First-principles data

| Crystal | Space group | Case | Theory | Remark | Result |
|---|---|---|---|---|---|
| tetragonal NbAl3 | I4/mmm | vacancy-mediated germanium diffusion, Al-site substitutional–vacancy pair, vacancy also on the Al site | RPBE on r2SCAN geometries | not checked against measurements; activation energies built on it missed their lab check | migration barrier within the (001) plane 1.05 eV; upper bound on the 3D migration barrier 1.34 eV; highest saddle-point energy for solute jumps, relative to the most stable solute–vacancy pair 0.83 eV |
| Si–O bond cleavage in SiF3-OZr(OH)3 (zirconium silicate cluster model) by HF with H3O⁺ in aqueous solution | - | with 3 extra water molecules treated explicitly, 1 mol L⁻¹ preassembled etchant, via an associative pathway | ωB97M-V/SMD//B3LYP-D4 | this method missed its lab check; includes the metal's uptake of water; the metal may hold too few waters; forms with a further bridge, which can be much lower, were left out | electronic energy ΔE of the prereaction complex referenced to the free reactants -149.2 kJ/mol; electronic energy of TS1 (Si–F bond formation and H transfer) relative to the separated reactants -139.4 kJ/mol; ΔE_elec of the first intermediate (adduct) vs. separated reactants -175.6 kJ/mol; ΔE_elec of the H-transfer transition state TS2 vs. separated reactants -133.4 kJ/mol; INT2 (adduct) electronic energy relative to infinitely separated reactants -155.2 kJ/mol; third-transition-state electronic energy ΔE measured from the isolated reactants (Si–O bond making) -142.1 kJ/mol |
| GaAs(110) terminated by one OH per top Ga and one H per top As | - | etch step *Ga + *OH + HCl(g) → *Ga-Cl + H2O(g) (HCl turning OH into H2O), 1.35 nm² supercell | r2SCAN+rVV10 | not checked against measurements; a higher saddle may lie on the way; the saddle covers only a later part of the step; the saddle covers only part of the step; the surface is metastable, as it has a lower form | reverse barrier height referenced to the adsorbed products 0.53 eV |
| h-BN | P63/mmc | O on N's site next to a vacancy of B, at the measured lattice, charge 0, C2v symmetry, atom: the defect's O, with 2 B as neighbours | r2SCAN meta-GGA | - | highest single-atom vibrational wavenumber with all other atoms frozen 931 1/cm; middle principal Einstein frequency of the atom with the rest of the lattice held fixed 670 1/cm; single-atom vibrational frequency in the softest direction with all other atoms frozen 296 1/cm |
| bare Mo(110) | - | band of the antisymmetric Mo-N stretch of N bonded to two C and two Mo (mixed with the skeletal bend at N bonded to two C and two Mo; one mode per cell) at the reacting site before the step NMe2* → MeN=CH2* + H* (earlier: NMe2 is adsorbed alone), 1.1 nm² cell | DFT (PBEsol) | not checked against measurements | IR band intensity per simulation cell (electric field along the surface normal) 0.0 km/mol |
| hexagonal La2O3 | P-3m1 | N_O–Zr_La pair, charge +3, spin 1/2, on the O site with 4 La at a mean 2.39 Å, about C1 symmetry, nucleus: O with 1 N at 1.36 Å and 5 La at 2.61 to 2.94 Å, 1.36 Å from the atom with the most spin | r2SCAN on HSE06 geometries | in a test radical the isotropic part was over 25% off the all-electron value | ¹⁷O Fermi contact term -36.5 MHz; uniaxial hyperfine constant b of the oxygen-17 nucleus (A∥ = a + 2b) -38.0 MHz |
| a free-standing (100) film of 6 cation layers cut from antipolar orthorhombic (Pbca) Hf0.5Zr0.5O2 | - | indexed on a 10.0 × 5.2 × 5.1 Å cell, Hf and Zr in alternate planes, with 1 NH3 taken up on each face per 27 Å² cell | PBEsol on r2SCAN+rVV10 geometries | not checked against measurements; sensitive to the arrangement of H | magnitude of the vacuum-level step across the film 0.01 eV |
| ZnF2(110) with a single ZnF2 unit added | - | ligand transfer F* + SiCl4 → Cl* + SiFCl3, which hands Cl to the added Zn atom (originally bonded to 5 F), 1.65 nm² supercell | HSE06-D3(BJ)//r2SCAN+rVV10 | r2SCAN+rVV10 missed its lab check on barriers; a barrierless path may exist | reaction barrier with respect to the adsorbed reactant 0.14 eV; TS energy relative to separated reactants -0.60 eV; reverse barrier height referenced to the adsorbed products 0.86 eV |